Computed values

1. rhombohedral Fr₃SbTe₃ in R3m, rhombohedral, anion: Te: r2SCAN+D4 energy of hydrolysis to H2Te 0.84 eV per H₂O
2. Cu11Mg2BeInSn5Te20 in I-4, anion: Te: r2SCAN+rVV10 energy of hydrolysis to H2Te -1.16 eV per H₂O
3. 1T-Te₂Ti, anion: Te: r2SCAN+D4 energy of hydrolysis to H2Te -0.48 eV per H₂O